Computed values

[DFT-HSE06] akimotoite (MgSiO3): net spin moment = 0.00 μB per atom
[DFT-r2SCAN] Ni8Pt (100) in I4/mmm, No. 139: WF = 4.31 eV
[r2SCAN, harmonic] LiO2 in P4/mbm, No. 127: lowest Γ-point optical phonon frequency (r2SCAN, negative if imaginary) = -30 1/cm, highest q = 0 phonon frequency from the analytic part of the r2SCAN dynamical matrix = 1230 1/cm, r2SCAN minimum phonon frequency ω_min over cell-doubling modes (< 0 if imaginary) = 40 1/cm, frequency of the leading phonon instability in r²SCAN (negative, 0 if no mode is unstable) = -30 1/cm, phonon cutoff frequency from r2SCAN = 1230 1/cm
[DFT-r2SCAN] K2TiTeO6 in Fm-3m, No. 225: electron density-of-states effective mass = 0.92 m_0, valence-band DOS effective mass = 7.03 m_0, smallest splitting between the lowest and next conduction bands near the conduction band minimum = 0.83 eV, lightest principal electron mass = 0.45 m_0, electron effective mass in the heaviest direction = 0.45 m_0, magnitude of the exchange splitting of the conduction band edge = 0.00 eV
[DFT-HSE06] ZnGa2SiAs4 in I-4, No. 82: computed Eg^dir = 1.39 eV
[DFT-r2SCAN] Sc3Zr5N8 in R-3m: crystallographic density Dx = 6.18 g/cm^3, ΔE vs. competing phases = 25 meV/atom, cohesive energy of the solid = 6.96 eV per atom, density of states at the Fermi energy = 0.25 per eV per atom
[DFT-r2SCAN] LuNi2B2C (213) in I4/mmm, No. 139, ISPIN = 1: surface energy γ = 2.17 J m⁻²
[DFT-r2SCAN] GdYAl2O6 in Pmn21: elastic shear modulus = 124 GPa, elastic modulus (E) = 309 GPa
[DFT-r2SCAN] Sm7Ir3O18 in P-1: heat of formation = -2.64 eV per atom
[DFT-r2SCAN] Ti6O9(BO3)N in P-6, No. 174: crystallographic density Dx = 3.94 g/cm^3, ΔE vs. competing phases = 160 meV/atom, cohesive energy of the solid = 6.63 eV per atom
[phonons alone in r2SCAN, at 300 K] Mg2HfRh2Ag in P4/mmm, No. 123: r2SCAN electron mean free path at room temperature = 15.5 nm
[DFT-HSE06] SnGe2O6 in Pbcn, No. 60: heat of formation = -1.65 eV per atom
[a photodiode's simulation (drift-diffusion, with HSE06's gap and carriers and r2SCAN+rVV10's spectrum)] Sr2CaPbSe4 in P4/mmm, No. 123, wavelength: 980, thickness: 1000, diameter: 20, bias: 1, gap: HSE06, bands: hse06: photodetector bandwidth = 11.69 GHz, photodiode quantum efficiency (QE) at 980 nm = 100 %, bandwidth-efficiency product = 11.66 GHz, photodiode saturation current density = 1461.7 A/cm²
[DFT-r2SCAN] NaCuMgSiS4 (110) in Pc, No. 7 (remark: perhaps lowered by a distortion): surface energy γ = 0.42 J m⁻²
[r2SCAN+rVV10] NaAlSi5 in Cmc21, No. 36: heat of formation = 0.00 eV per atom
[DFT-HSE06] Ba3ZnTe2S3 in P63/m, No. 176: computed bandgap energy = 0.88 eV